According to PBE+D3(BJ), a sheet of HfSSe in R3m (4 layers) (remark: doubtful) has an electron affinity of 6.26 eV.

According to PBE+D3(BJ), a neutral Y vacancy in YGaSe3 in P3m1 (35-atom cell) has a mean outward shift of the defect site's first shell of neighbours of -0.236 Å and a largest shift of a host atom of 0.253 Å.

According to LDA, the (100) surface of CaBe2Ge2 in P4/nmm (10.1 Å film) has a density of states within about 0.2 eV of the Fermi level of 0.351 states/eV per atom.

According to PBEsol, the (110) surface of VFe2Al in Fm-3m (6.0 Å film) (remark: doubtful) has a density of states within about 0.2 eV of the Fermi level of 1.173 states/eV per atom.